Computed values

Within HSE, La₂Cr₂O₃Se₂ (space group I4/mmm) (remark: not the ground state) is found to have a net magnetic moment μ of 0.89 μB/atom.
GdAgGa₂Al (space group I4̄m2) was studied in PBEsol+U, where its net magnetic moment μ equals 1.42 μB/atom.
CoPt (space group R3̄m) was studied in GGA-PBEsol, where its net magnetic moment μ equals 1.03 μB/atom. Experimentally, CoPt (tetragonal, P4/mmm) has a saturation moment per atom of 1.18 μB.
Rb₂VF₄ (space group I4/mmm) (biaxial ε∥ = +1%, (001) plane) was studied in WC, where its net magnetic moment μ equals 0.00 μB/atom.